## InGa₂AlSb₄ (indium gallium aluminum antimonide) in P3m1, no. 156, Ge_Sb center (next to 3 Al and 1 Ga), 1/16 substitution
PBE results
computed HOMO-LUMO gap: 0.000 eV

## Sn₂GeC in P4̄m2, no. 115
PET-OMAD-S (machine-learned potential) results
mixing enthalpy with respect to F4̄3m SnC and F4̄3m SnGe: 194.1 meV/atom

## NbWS2Se2 in P3m1, Sb substituting for Se (next to 3 Nb), 1 in 8
LDA results
remark: doubtful: it includes the strain energy of another functional's geometry
substitution energy E_sub: 1.5 eV

## Sr₂HfTiO₆ (strontium hafnium titanium oxide) in I4/m, no. 87, (100) surface plane, slab thickness = 11.3 Å
PBE results
E_surf: 1.0 J/m²

## Pt-Ag-Cu-Zn compound PtAgCuZn in Pmm2, no. 25, (110) surface plane, slab thickness = 6.7 Å
optB88-vdW results
remark: doubtful: the k-mesh, or the interpolation on it, may be too coarse
electron work function: 5.1 eV

## MgZnO₂ (magnesium zinc oxide) in P3m1, no. 156, (112̄0) surface plane, slab thickness = 8.2 Å
HSE06@PBE results
electron affinity (EA): 3.4 eV

## CoCuSi₂ (cobalt copper silicide) in Pmc2₁, no. 26
PET-OMat-S (machine-learned potential) results
remark: doubtful: it relaxed to a cell whose proportions differ from the given one's by over 8%
V/N: 13 Å³/atom

## In₄Se₃S in C2/m, no. 12, 2D sheet, 1 monolayer
PBE+D3(BJ) results
cleavage energy E_cl: 0.3 J/m²

## (111)-oriented antifluorite Li₂Se surface in Fm3̄m, no. 225, slab thickness = 10.3 Å
PBEsol+D3(BJ) results
electron affinity (EA): 0.9 eV

## Ga2AlPSb2 in P3m1
PET-OMAD-S (machine-learned potential) results
V/N: 26 Å³/atom

## (112̄0)-oriented AlBN₂ surface in P3m1, no. 156, slab thickness = 8.6 Å
r2SCAN results
computed minimum direct energy gap: 3.117 eV

## InN in F-43m, Si substituting for In, 1 in 16
LDA results
computed HOMO-LUMO gap: 0.000 eV

## BaHfS₃ (barium hafnium sulfide) in P3m1, no. 156, (112̄0) surface plane, slab thickness = 8.9 Å
PBE0@PBE results
computed E_g: 3.5 eV

## SnPb₅S₄Se₂ in Cmmm, no. 65
MACE-MPA-0 (machine-learned potential) results
polycrystalline shear modulus in the Voigt-Reuss-Hill approximation: 21.42 GPa
VRH-averaged elastic modulus E: 55.92 GPa
Γ-point frequency of the computational cell's topmost phonon branch: 186.6 cm^-1
mixing enthalpy with respect to I4/mmm Pb₃S₂Se and I4/mmm Sn₃S₂Se: -1.720 meV/atom
Hill-averaged Poisson ratio: 0.305
longitudinal sound speed in the polycrystalline material: 3.269 km/s

## Fe, (111) thin film, ≈12 Å thick, Fe → Mo substitution at the outermost Fe sites
PBE results
remark: doubtful
DOS within ~0.2 eV of E_F: 0.824 states/eV per atom
degree of spin polarisation around E_F: 16.44 %
maximum spin magnetic moment on a single atom: 2.364 μ_B

## (112̄0)-oriented Sn₂GeSTe₂ surface in P3m1, no. 156, slab thickness = 8.4 Å
HSE06 results
computed E_g: 1.0 eV

## HfCoNiSi₂ (hafnium cobalt nickel silicide) in I4̄m2, no. 119, (100) surface plane, slab thickness = 7.4 Å
PBE results
electron work function: 4.2 eV

## lonsdaleite (C) in P6₃/mmc, no. 194, (0001) surface plane, H-capped slab of thickness 6.2 Å
PBEsol results
ionisation energy: 3.5 eV

## BiSbTe3 in R3m, sheet, 2 layers
LDA results
ionisation energy: 5.2 eV

## Ga₃P₂As in P3m1, no. 156
PET-MAD-S 1.6 (machine-learned potential) results
V/N: 21 Å³/atom

## (110)-oriented rock-salt ScSb surface, slab thickness = 10.2 Å
PBEsol results
DOS within ~0.2 eV of E_F: 0.369 states/eV per atom

## As₄S₃Se₃ in Cm, no. 8, 2D sheet, thickness of 2 layers
PBE0@PBE results
computed minimum direct energy gap: 2.055 eV

## MoSeTe in P6₃mc, no. 186, 2D sheet, thickness of 3 layers
LDA results
remark: doubtful
ionisation energy: 5.7 eV

## SnSi₃ (tin silicide) in R3m, no. 160, (112̄0) surface plane, H-capped slab of thickness 8.1 Å
PET-OMat-S (machine-learned potential) results
excess energy per unit surface area vs. the bulk and free H₂ molecules: 0.032 J/m²

## Bi₂Sb₄Te₅Se in P3m1, no. 156
PBE+D3(BJ) results
mixing enthalpy with respect to P3m1 Bi₆Te₅Se and P3m1 Sb₆Te₅Se: 8.079 meV/atom

## Ga2Al3As4Sb in R3m
MACE-MPA-0 (machine-learned potential) results
polycrystalline shear modulus in the Voigt-Reuss-Hill approximation: 30.89 GPa
VRH-averaged elastic modulus E: 80.52 GPa
single-crystal elastic constant C11: 117.4 GPa
single-crystal elastic constant C12: 47.79 GPa
single-crystal elastic constant C13: 39.18 GPa
single-crystal elastic constant C33: 126.8 GPa

## (110)-oriented zinc-blende CdS surface, slab thickness = 8.4 Å
HSE06@PBE results
computed minimum direct energy gap: 2.490 eV
measured: bulk CdS (sphalerite, F-43m): band gap 2.42 eV (298 K)

## Hf₃N₂O₃ in Cmcm, no. 63, C_N center, x_C = 25%
PBEsol results
remark: doubtful
computed largest E_g near the Fermi energy: 2.399 eV

## CdIn2, (001) film, about 8 Å thick ({111} on the underlying cubic axes), with Ga for the outermost In
PBEsol results
electron work function: 4.3 eV

## InGa₂Al₃As₆ (indium gallium aluminum arsenide) in Cm, no. 8
HSE06@PBE results
computed minimum direct energy gap: 1.561 eV

## Bi₂Sb₂STe₅ in Cm, no. 8, neutral V_Te center (site 1 of 5), supercell size: 30 atoms, reference: pure elements
LDA results
remark: doubtful: it includes the strain energy of another functional's geometry
E_f: 1.7 eV

## TlTaS3 in Pnma, (010) surface, 5.2 Å film
rev-vdW-DF2 results
electron affinity (EA): 5.0 eV